{"compound": "Cr2Ti3N5", "space_group": "R-3m, rhombohedral", "method": "DFT-PBE", "remark": "not the ground state", "a-axis length [Å]": 2.997, "lattice parameter c [Å]": 35.88}
{"compound": "Ga2CO", "space_group": "P3m1, trigonal", "method": "SevenNet-l3i5 (machine-learned potential)", "remark": "without LO-TO splitting", "ω_max(Γ) [cm^-1]": 642}
{"compound": "ZnCdTe2 (110)", "space_group": "I-42d, tetragonal", "system": "6.7 Å thick layer", "method": "PET-OMat-S (machine-learned potential)", "surface energy γ [J/m²]": 0.23}
{"compound": "InAlO3", "space_group": "P63/mmc", "system": "(10-10) surface, 8.5 Å film", "method": "DFT-PBEsol", "ionisation energy [eV]": 5.81}
{"compound": "GeSi5", "space_group": "P2/m, monoclinic", "system": "point defect H_i×, supercell of 24 atoms, under silicon-rich conditions", "method": "DFT-PBE", "formation energy [eV]": 1.43}
{"compound": "wurtzite GaP", "space_group": "P63mc", "system": "(10-10) surface, 13.4 Å film", "method": "DFT-r2SCAN", "remark": "doubtful: it includes the strain energy of another functional's geometry", "surface energy γ [J/m²]": 0.78, "experimental value": "GaP (F-43m): surface energy 2 J/m² (single crystal, (111) face, indentation bend fracture)"}
{"compound": "VHfS4", "space_group": "P2/m, monoclinic", "system": "isolated sheet, 1 monolayer", "method": "DFT (LDA)", "electronic DOS in a window of about ±0.2 eV centered on the Fermi energy [states/eV per atom]": 0.593, "spin polarisation of the electronic states near the Fermi level [%]": 54.74, "maximum site-projected spin moment [μ_B]": 0.765}
{"compound": "AlN (11-20)", "system": "4.7 Å thick layer", "method": "MACE-MPA-0 (machine-learned potential)", "surface energy γ [J/m²]": 2.23}
{"compound": "TiSi3O8", "space_group": "Immm, orthorhombic", "method": "MACE-MPA-0+D3(BJ) (machine-learned potential)", "E_f [eV/atom]": -2.94}
{"compound": "CuPt-ordered InAlP2", "space_group": "R3m", "method": "DFT-PBE", "a-axis length [Å]": 4.049, "lattice parameter c [Å]": 19.88, "D_calc [g cm⁻³]": 3.597, "mean distance to the closest neighbouring atom [Å]": 2.428, "mean bond length at the In site for 4-fold coordination [Å]": 2.540}
{"compound": "Ge4Si", "space_group": "I-4m2, tetragonal", "system": "point defect Bi_Si, 1 of 6 replaced", "method": "DFT-r2SCAN", "energy of substitution [eV]": 1.46}
{"compound": "ZnMgO2", "space_group": "P3m1, trigonal", "system": "point defect N_O (next to 1 Mg and 3 Zn), doped with 16.7% nitrogen and biaxially strained by +2.4% in the (0001) plane", "method": "DFT-PBE", "a-axis length [Å]": 3.379, "lattice parameter c [Å]": 5.035, "average bond length at the dopant site (4 nearest neighbors) [Å]": 2.016, "volume change per atom [%]": -0.563}
{"compound": "2H-WSSe", "system": "isolated sheet, 2 layers thick", "method": "DFT (LDA)", "reciprocal of the direction-averaged inverse hole effective mass [m₀]": 1.122}
{"compound": "Mo3WO12", "space_group": "Amm2, orthorhombic", "method": "rev-vdW-DF2", "average volume per atom [Å^3/atom]": 12.7}
{"compound": "SiO2 (010)", "space_group": "Cc, monoclinic", "system": "13.2 Å thick layer", "method": "SevenNet-0 (machine-learned potential)", "surface energy γ [J/m²]": 1.69, "experimental value": "SiO2 (phase not stated): mean surface energy 0.287 J/m² (surface free energy in vacuo)"}
{"compound": "hcp Co", "space_group": "P6_3/mmc, hexagonal", "system": "point defect Mn_Co, 1 of 36 replaced", "method": "WC", "electronic DOS in a window of about ±0.4 eV centered on the Fermi energy [states/eV per atom]": 1.111, "spin polarisation of the electronic states near the Fermi level [%]": -29.77, "maximum site-projected spin moment [μ_B]": 2.093}